Task: estimate the r2SCAN meta-GGA result for Sn2SeO5 in P-421c.
Answer: electron band mass 1.47 m₀